DFT results

C22H20N6NiS4 in P-1 by r2SCAN+rVV10 → number of 3d electrons per nickel atom in filled states 8.7, occupied Ni 3d band center relative to the valence band maximum -1.93 eV, number of 2p electrons per carbon atom in filled states 2.5, occupied C 2p band center relative to the valence band maximum -6.36 eV, number of 2p electrons per nitrogen atom in filled states 3.2, occupied N 2p band center relative to the valence band maximum -5.37 eV
ordered Rb1.5Li0.5PuO3 in C2/m by r²SCAN → site-resolved magnetic moment (Pu) 3.60 μB
Ba2In5P5 in Pnma by r2SCAN+rVV10 → average QTAIM atomic volume of Ba 27.5 Å3, average QTAIM atomic volume of In 22.4 Å3, average QTAIM atomic volume of P 29.8 Å3
Sr4BiAsI2 in P2/m by r2SCAN+rVV10 → shortest Sr–As bond length 3.10 angstrom, shortest Sr–Bi bond length 3.23 angstrom, shortest Sr–I bond length 3.51 angstrom